DFT results

According to DFT-PBEsol, ordered Ge0.625Si0.375 in P3m1 (remark: without LO-TO splitting) has an ω_max(Γ) of 466 cm^-1.

At the DFT-PBEsol level, ordered PdGe0.5Si0.5 in P2_1/m (+2.25% biaxial strain in the (010) plane) shows a maximum distance from Ge to its first-shell neighbors of 2.848 Å and a lattice strain perpendicular to the (010) planes of -3.792 %.

At the GFN1-xTB (tight binding) level, NiAs-type AlAs in P63/mmc (remark: doubtful: it relaxed to a cell whose proportions differ from the given one's by over 8%) shows a total energy per atom referenced to the zinc-blende (B3) structure of -40.69 meV atom⁻¹.

When AgBr (Fm-3m) is measured, the band gap is 2.81 eV (approximate). At the PBE0 level, AgBr in F-43m shows a computed band gap Eg of 2.7 eV.